Computed values

Q: What does GGA-PBE give for Ce2CoRh3 (space group R-3m)?
A: The density ρ is 10.38 g/cm^3, the energy relative to competing phases is 6 meV/atom, the atomization energy per atom is 5.75 eV per atom and the total density of states (TDOS) at EF is 1.66 per eV per atom.

Q: What does r²SCAN give for PmCuOSe (space group P4/nmm)?
A: The density ρ is 7.32 g/cm^3 and the energy relative to competing phases is -10 meV/atom.

Q: What does r²SCAN+U give for ilmenite nickel titanate (space group R-3)?
A: The density ρ is 5.07 g/cm^3 and the energy relative to competing phases is -7 meV/atom.
Experiment gives it a density of 5 g/cm³ (hexagonal, 298 K).

Task: estimate the r²SCAN+rVV10 result for Rb2Pd3Se4 (space group Fmmm).
Answer: density ρ 5.65 g/cm^3, energy relative to competing phases -57 meV/atom and atomization energy per atom 3.68 eV per atom

Task: estimate the r²SCAN result for Ba2Cu2ThS5 (space group C2/m).
Answer: density ρ 5.49 g/cm^3, energy relative to competing phases -48 meV/atom and atomization energy per atom 5.07 eV per atom

Task: estimate the r²SCAN+rVV10 result for RbInBr2 (space group P4/nmm).
Answer: density ρ 4.08 g/cm^3 and atomization energy per atom 2.94 eV per atom

Task: estimate the r²SCAN+rVV10 result for PbSb2O6-type strontium metaantimonate.
Answer: density ρ 5.49 g/cm^3, energy relative to competing phases -86 meV/atom and atomization energy per atom 4.87 eV per atom

Q: What does r²SCAN+U give for Ba2MoO5 (space group P4mm)?
A: The density ρ is 5.26 g/cm^3.

Q: What does r²SCAN give for half-Heusler LiCdP (space group F-43m)?
A: The density ρ is 4.42 g/cm^3, the energy relative to competing phases is -83 meV/atom and the atomization energy per atom is 2.58 eV per atom.

Q: What does r²SCAN give for HoAlGeO (space group P4/nmm)?
A: The density ρ is 6.68 g/cm^3 and the energy relative to competing phases is 65 meV/atom.

Task: estimate the r²SCAN result for Ti2InH2 (space group I4/mmm).
Answer: density ρ 6.01 g/cm^3, energy relative to competing phases 11 meV/atom, atomization energy per atom 3.71 eV per atom and total density of states (TDOS) at EF 0.59 per eV per atom

Task: estimate the r²SCAN result for beta-cadmium uranate.
Answer: density ρ 8.05 g/cm^3, energy relative to competing phases -56 meV/atom and atomization energy per atom 5.64 eV per atom

Q: What does r²SCAN give for yttrium monoselenide (YSe) (space group P6_3/mmc)?
A: The density ρ is 5.74 g/cm^3, the energy relative to competing phases is 21 meV/atom, the atomization energy per atom is 5.31 eV per atom and the total density of states (TDOS) at EF is 0.23 per eV per atom.

Task: estimate the rev-vdW-DF2 result for TeCl6 (space group R-3).
Answer: density ρ 2.97 g/cm^3 and energy relative to competing phases 78 meV/atom

Q: What does r²SCAN+rVV10 give for Ba2SrHg2 (space group I4/mmm)?
A: The density ρ is 6.58 g/cm^3, the energy relative to competing phases is 3 meV/atom, the atomization energy per atom is 2.07 eV per atom and the total density of states (TDOS) at EF is 0.69 per eV per atom.

Task: estimate the r²SCAN+rVV10 result for LiInSnTe4 (space group I-4).
Answer: density ρ 5.22 g/cm^3 and atomization energy per atom 3.01 eV per atom

Task: estimate the r²SCAN+rVV10 result for trigonal BaSi2 (space group P-3m1).
Answer: density ρ 4.25 g/cm^3, energy relative to competing phases 12 meV/atom, atomization energy per atom 4.41 eV per atom and total density of states (TDOS) at EF 0.28 per eV per atom
In experiments on BaSi2 (P-3m1), the density is 4.26 g/cm³ (high-pressure form, EuGe2 type).

Task: estimate the r²SCAN result for ThRhGa (space group P-62m).
Answer: density ρ 11.02 g/cm^3, energy relative to competing phases -56 meV/atom, atomization energy per atom 5.69 eV per atom and total density of states (TDOS) at EF 0.59 per eV per atom

Task: estimate the r²SCAN result for Li2MgPdO3 (space group Pmm2).
Answer: density ρ 4.29 g/cm^3, energy relative to competing phases 69 meV/atom and atomization energy per atom 4.35 eV per atom

Q: What does GGA-PBEsol give for CaLaSi2H2 (space group Amm2)?
A: The density ρ is 3.97 g/cm^3 and the total density of states (TDOS) at EF is 0.23 per eV per atom.

Q: What does r²SCAN+rVV10 give for Si2PF11 (space group P3m1)?
A: The density ρ is 2.30 g/cm^3, the energy relative to competing phases is 18 meV/atom and the atomization energy per atom is 4.78 eV per atom.

Task: estimate the r²SCAN+rVV10 result for sodium tetraiodoaluminate (NaAlI4) (space group P2_12_12_1).
Answer: density ρ 3.98 g/cm^3, energy relative to competing phases 12 meV/atom and atomization energy per atom 2.78 eV per atom

Task: estimate the GGA-PBEsol result for BaAl (space group Cmcm).
Answer: density ρ 3.82 g/cm^3 and total density of states (TDOS) at EF 1.43 per eV per atom
As measured, BaAl (phase not stated) has a density of 3.924 g/cm³ (X-ray density).

Task: estimate the r²SCAN result for Li2AlO2F (space group P-3m1).
Answer: density ρ 3.20 g/cm^3 and energy relative to competing phases 1 meV/atom

Task: estimate the r²SCAN result for Be4AlC3 (space group R-3m).
Answer: density ρ 2.77 g/cm^3, energy relative to competing phases 141 meV/atom, atomization energy per atom 5.33 eV per atom and total density of states (TDOS) at EF 0.19 per eV per atom

Task: estimate the r²SCAN result for LaAgNb4O12 (space group P2/c).
Answer: density ρ 5.54 g/cm^3, energy relative to competing phases 7 meV/atom and atomization energy per atom 6.54 eV per atom

Q: What does r²SCAN+rVV10 give for Tl4ICl3 (space group Im-3m)?
A: The density ρ is 7.28 g/cm^3, the energy relative to competing phases is 41 meV/atom and the atomization energy per atom is 2.90 eV per atom.

Q: What does r²SCAN give for Pd4GaAl5 (space group P-3m1)?
A: The density ρ is 6.56 g/cm^3, the energy relative to competing phases is 16 meV/atom, the atomization energy per atom is 4.48 eV per atom and the total density of states (TDOS) at EF is 0.22 per eV per atom.

Q: What does r²SCAN give for BiSbTe2 (space group P3m1)?
A: The density ρ is 6.94 g/cm^3, the energy relative to competing phases is 10 meV/atom, the atomization energy per atom is 2.53 eV per atom and the total density of states (TDOS) at EF is 0.02 per eV per atom.

Q: What does r²SCAN give for NaPdAg (space group F-43m)?
A: The density ρ is 6.13 g/cm^3, the energy relative to competing phases is 363 meV/atom, the atomization energy per atom is 2.48 eV per atom and the total density of states (TDOS) at EF is 0.30 per eV per atom.

Q: What does GGA-PBEsol give for NaPd2H (space group Fd-3m)?
A: The density ρ is 6.33 g/cm^3 and the total density of states (TDOS) at EF is 0.41 per eV per atom.

Task: estimate the r²SCAN result for SrLaBr5 (space group P2_1/c).
Answer: density ρ 4.64 g/cm^3, energy relative to competing phases 21 meV/atom and atomization energy per atom 4.10 eV per atom